Simulation summary

| formula | case | functional | remark | result |
|---|---|---|---|---|
| amorphous SiO2 with 4.1 OH per nm² | etch step (*O)3Si(OH) + HF(g) + H2O(g) → (*O)3SiF + H2O(g) + H2O(g) (HF replacing OH, with H2O as the proton's relay), at a site where one Si atom starts bonded to O at 1.60, O at 1.63, O at 1.64, O at 1.64 Å, 1.45 nm² cell | RPBE//r²SCAN+rVV10 | not checked against measurements; one patch of a glass that a learned potential made; one site of one small amorphous model; the surface is metastable, as it has a lower form | coadsorption energy of the two molecules before reaction (negative = bound) -0.78 eV; net reaction energy including product desorption, relative to the separated reactants -0.45 eV; energy of the adsorbed products relative to the separated reactants, before desorption -0.79 eV; co-desorption energy of the two gaseous products 0.34 eV |
| NH2/H-terminated Si(100)-(2×1) (one of each per dimer, all NH2 on one side of the row) | etch step (*Si)2(*SiH)Si(NH2) + HF(g) + H2O(g) → (*Si)2(*SiH)SiF + H2O(g) + NH3(g) (HF replacing NH2, with H2O as the proton's relay), in-plane cell area of 1.18 nm² | RPBE//r²SCAN+rVV10 | not checked against measurements | coadsorption energy E_coads of both reactant molecules (negative = bound) -0.59 eV; energy of the separated products relative to the separated reactants -0.90 eV; reaction energy ΔE_r (free reactants to adsorbed products, desorption excluded) -1.02 eV; energy to remove the two co-adsorbed product molecules to the gas phase 0.12 eV |